## V_O with added N near the a-Al2O3/a-InGaZnO4 interface, in the amorphous InGaZnO4, 6.4 Å away from interface 1
TASK results
remark: one site in one model; the glass itself may hold the carrier; includes a wider rearrangement of the stack; the same calculation in HSE06 missed its lab check
trap energy E_T − E_V for the +3/+2 transition, with respect to the a-InGaZnO4 valence band: 1.58 eV

## V_O with added N near the a-SiO2/a-InGaZnO4 interface, in the amorphous InGaZnO4, 3.3 Å away from interface 1
HSE results
remark: one site in one model; a metastable level; includes a wider rearrangement of the stack; its depth differs with its charge; this method missed its lab check
trap energy E_T − E_V for the +2/+1 transition, with respect to the a-InGaZnO4 valence band: 1.24 eV

## O vacancy decorated with 2 H atoms near the amorphous HfO2/amorphous InGaZnO4 interface, in the amorphous InGaZnO4, 6.3 Å away from interface 1
HISS results
remark: one site in one model; a metastable level in HSE06; the passivant doesn't stay bonded at the defect; includes a wider rearrangement of the stack; the same calculation in HSE06 missed its lab check
trap energy E_T − E_V for the +3/+2 transition, with respect to the a-InGaZnO4 valence band: 1.67 eV